Calculations on Ru substituting for Tc in TcCl3 (R-3m) (1 in 6) with r2SCAN+D3(BJ) (remark: doubtful: the cells may be in different spin or electronic states, so their differences needn't come from the stated change) yield a substitutional energy of 0.93 eV.